Calculations on AlGa3Se6 (Cm) with PET-MAD-S 1.6 (machine-learned potential) yield a polycrystalline transverse sound velocity of 2.072 km/s and a θ_D from elastic constants of 225.5 K.

With MACE-MPA-0 (machine-learned potential), we obtain for orthorhombic intermetallic MgPt₄NiPd₃ (Fmm2, orthorhombic) a polycrystalline transverse sound velocity of 2.134 km/s and a θ_D from elastic constants of 288.8 K.

Calculations on Mg4Hf4SbAs3 (Amm2) with PET-OMat-S (machine-learned potential) yield a polycrystalline transverse sound velocity of 2.005 km/s and a θ_D from elastic constants of 241.6 K.

With PET-MAD-S 1.6 (machine-learned potential), we obtain for monoclinic Ti₃Si₂Ge₄ (C2, monoclinic) a polycrystalline transverse sound velocity of 3.704 km/s and a θ_D from elastic constants of 492.6 K.

Calculations on rhombohedral intermetallic Fe₃Ga₂ (R3̄m, rhombohedral) with GGA-PBEsol yield a polycrystalline transverse sound velocity of 2.667 km/s and a θ_D from elastic constants of 388.9 K.

Calculations on CsKO8BrCl (R3m) with SevenNet-l3i5 (machine-learned potential) yield a polycrystalline transverse sound velocity of 0.968 km/s and a θ_D from elastic constants of 121.2 K.

Calculations on cubic ordered PtIn₀.₅Ga₁.₅ (Pn3̄m, cubic) with PET-OMat-S (machine-learned potential) yield a polycrystalline transverse sound velocity of 1.473 km/s and a θ_D from elastic constants of 183.8 K.

With r2SCAN meta-GGA, we obtain for orthorhombic ordered BaLaSb₀.₂₅As₀.₇₅ (Amm2, orthorhombic) a polycrystalline transverse sound velocity of 1.740 km/s and a θ_D from elastic constants of 177.0 K.

With MACE-MPA-0 (machine-learned potential), we obtain for HfZrNi4Cu6 (Immm) a polycrystalline transverse sound velocity of 2.686 km/s and a θ_D from elastic constants of 376.8 K.

With GGA-PBEsol, we obtain for monoclinic Sr₅CaO₆ (strontium calcium oxide) (C2/m, monoclinic) a polycrystalline transverse sound velocity of 3.549 km/s and a θ_D from elastic constants of 462.2 K.

With PET-MAD-S 1.6 (machine-learned potential), we obtain for orthorhombic intermetallic Y₃CuPd₃Ga₄ (Imm2, orthorhombic) a polycrystalline transverse sound velocity of 2.067 km/s and a θ_D from elastic constants of 261.0 K.

With BEEF-vdW, we obtain for tetragonal Ag₂TlInS₄ (silver thallium indium sulfide) (I4̄, tetragonal) a polycrystalline transverse sound velocity of 1.577 km/s and a θ_D from elastic constants of 177.2 K.

Calculations on orthorhombic Th₄N₂Bi₂SO (C222, orthorhombic) with GGA-PBEsol yield a polycrystalline transverse sound velocity of 1.811 km/s and a θ_D from elastic constants of 213.5 K.

With PET-OMat-S (machine-learned potential), we obtain for Ta2Nb3Fe (Cm) a polycrystalline transverse sound velocity of 1.871 km/s and a θ_D from elastic constants of 245.0 K.

With PET-OMat-S (machine-learned potential), we obtain for monoclinic SrCa₂In₂As₄ (strontium calcium indium arsenide) (C2/m, monoclinic) a polycrystalline transverse sound velocity of 2.194 km/s and a θ_D from elastic constants of 233.8 K.

Calculations on ScFeCo2C (P4/mmm) with GGA-PBEsol yield a polycrystalline transverse sound velocity of 4.124 km/s and a θ_D from elastic constants of 620.7 K.

Calculations on LaIrRhO6 (P312) with MACE-MPA-0 (machine-learned potential) (remark: not the ground state) yield a polycrystalline transverse sound velocity of 2.444 km/s and a θ_D from elastic constants of 341.0 K.

With PET-OMAD-S (machine-learned potential), we obtain for HfZrPt2GaBi (I-4) a polycrystalline transverse sound velocity of 2.180 km/s and a θ_D from elastic constants of 264.0 K.

Calculations on monoclinic Pt₂WMoNbSi₆ (Cm, monoclinic) with r2SCAN meta-GGA yield a polycrystalline transverse sound velocity of 2.749 km/s and a θ_D from elastic constants of 376.9 K.

With PET-OMAD-S (machine-learned potential), we obtain for Ag4Hg2Sn2SeS3Te4 (Cm) a polycrystalline transverse sound velocity of 1.397 km/s and a θ_D from elastic constants of 153.5 K.

Calculations on orthorhombic ordered ZrSe₀.₅S₀.₅ (Imma, orthorhombic) with MACE-MPA-0 (machine-learned potential) yield a polycrystalline transverse sound velocity of 2.442 km/s and a θ_D from elastic constants of 295.5 K.

Calculations on tetragonal intermetallic U₄Ir₄GaSn (P4/m, tetragonal) with MACE-MPA-0 (machine-learned potential) yield a polycrystalline transverse sound velocity of 1.534 km/s and a θ_D from elastic constants of 188.4 K.

With GGA-PBEsol, we obtain for orthorhombic Ca₂Cs₂H₂ClF₃ (Fmmm, orthorhombic) a polycrystalline transverse sound velocity of 2.527 km/s and a θ_D from elastic constants of 304.5 K.

Calculations on Zr2Zn3Al2Sn (F222) with SevenNet-l3i5 (machine-learned potential) yield a polycrystalline transverse sound velocity of 2.248 km/s and a θ_D from elastic constants of 288.4 K.